{"compound": "gaseous VH2", "system": "name: vanadium dihydride", "method": "binary-encounter-Bethe (BEB) theory on Hartree-Fock orbitals with an ωB97M-V threshold", "remark": "not checked against measurements; its ionization threshold is unsure", "incident electron energy at maximum ionization cross section [eV]": 62}